GaAl3N2P2 (P3m1) by optB88-vdW → cell volume per atom 16.0 Å³ per atom
monoclinic F2Ge4KMg2NaO10 (C2/m) by B3LYP → cell volume per atom 14.0 Å³ per atom
tetragonal AlCd2LiSe4 (I-4), 8 GPa by PBEsol → cell volume per atom 22.1 Å³ per atom
tetragonal Co3Fe2Mn (P4/mmm), -1.2% biaxial strain parallel to (110) by PBEsol → cell volume per atom 10.9 Å³ per atom